First-principles data

1. fluorine-terminated m-HfO₂(-111) with a F surface density of 18.3 nm⁻², reaction Hf(OH)2* + 2 F* → Hf vacancy + HfF2(OH)2(g) at a top Hf atom (originally bonded to 6 F; already out on the surface, 6.3 Å from its lattice site), surface: rebuilt, cell area: 1.31 nm²: RPBE//r2SCAN+rVV10 (remark: not checked against measurements; the surface has many rebuilt forms, and lower ones may exist; the surface is metastable, as it has a lower form) desorption energy of the volatile etch product 0.27 eV